DFT results

When the reaction [CHO2]* + Ru(tmm)(CO)3 → [CHO2]Ru(tmm)(CO)2* + CO (Ru(tmm)(CO)3 = tricarbonyl(trimethylenemethane)ruthenium) at a full inhibitor layer of HCOOH (bound by HCOOH + OH* → CHO2* + H2O; 1.4 per nm²), less one molecule per cell, on methylated a-SiO2 (SiOCH model) with 2.8 Si-CH3 and 1.4 OH per nm² (1.45 nm² supercell, gas pressure 10 Pa) is calculated with transition-state theory on HSE06-D3(BJ)//r2SCAN+rVV10 (remark: not checked against measurements; from a constrained structure, not a true saddle; one patch of a glass that a learned potential made; the slab may have a lower form; with estimated vibrations), the log10(k/s⁻¹) from the adsorbed state at 250 °C is -5.8.